Mo3Re (Pm-3n): calculated and measured properties

Superconducting temperature. In the lab it is 15 K (A15). Calculations give 7.8 K with anisotropic Eliashberg theory in PBEsol and 7.7 K with isotropic Eliashberg theory in PBEsol.

Band gap. Measurements give 0 eV (A15, a metal, no gap). Calculations give 0.00 eV with PBEsol, 0.00 eV with rSCAN, 0.00 eV with PBE, 0.00 eV with r2SCAN and 0.00 eV with RPBE.

Lattice constant a. Measurements give 5.018 Å (β-W type, at 22.3 at.% Re). Calculations give 4.966 Å with PBEsol.